Simulation summary

CdSn2ZnTe4 in C2/m, #12 was studied in LDA, where its cell volume per atom equals 27.4 Å3/atom.
In2Si2O7 in C2/m (-2.4% uniaxial strain along [010], other dimensions held) was studied in r²SCANh (remark: doubtful: the step to a band edge, which was taken from another method's bands, may not hold here), where its calculated energy gap equals 4.70 eV.
Within rVV10, In2ZrH6 in P-3m1, #164 (remark: doubtful: it relaxed to a cell whose proportions differ from the given one's by over 8%) is found to have a formation energy per atom of 0.22 eV per atom.
Within PBEsol, Cs2KNaOI2 in Immm, #71 is found to have a calculated smallest direct gap of 1.628 eV.